Sn2MgBr6 in P-31m, #162 by PBE0 -> calculated electronic band gap 3.16 eV
Co2Ta3Nb3S12 in P321 by PET-OMat-S (machine-learned potential) -> mean atomic volume 17.0 Å³/atom
PtTiSSe3 in P3m1, #156, neutral Se-site vacancy (V_Se) (site 3 of 3), 24-atom cell, from the pure elements by rev-vdW-DF2 (remark: doubtful: it includes the strain energy of another functional's geometry) -> formation enthalpy 1.66 eV
GaAlAs2 in Cm, (010) surface, 10.1 Å film by DFT-PBE -> electron affinity 4.36 eV
(11-20)-oriented Pb2STe surface in P3m1, #156, 4.3 Å film by DFT-PBE -> electron affinity 3.64 eV
(110)-oriented Zr2HfN3 surface in I4/mmm, #139, 9.1 Å film by DFT-PBEsol -> work function Φ 2.20 eV
AlCo in C2/m, #12 by DFT-PBEsol -> magnetization M 0.22 Bohr magnetons per atom
BaSe3 in P-42_1m, #113, neutral native Se interstitial (Se_i), 32-atom cell, Se-rich by PET-OMAD-S (machine-learned potential) -> formation enthalpy 1.35 eV
BiSb3SeTe5 in Cm, #8, neutral Se-on-Te antisite (Se_Te) (site 2 of 5), 30-atom cell by PBE+D3(BJ) -> mean outward NN displacement Δr around the defect -0.065 Å, maximum displacement of a host atom from its unrelaxed position 0.065 Å
InSc4N5 in R-3m, #166, Ca on the Sc site (Ca_Sc) (site 2 of 2), 25% Ca by optB88-vdW (remark: doubtful: a missing or small moment may come from starting with too little spin, or none) -> net μ_spin per cell 0.000 μ_B, largest local magnetic moment (spin contribution) 0.000 μ_B
(001)-oriented ZnMg2Si2 surface in P2/c, #13, 10.0 Å film by PBE+D4 -> mean density of states in a window of roughly ±0.2 eV centred on E_F 0.147 states/eV per atom
trigonal Te in P3121, (0001) surface, 13.9 Å film by DFT-PBE (remark: doubtful) -> mean nearest-neighbour (NN) spacing 2.820 Å, shortest interatomic distance 2.742 Å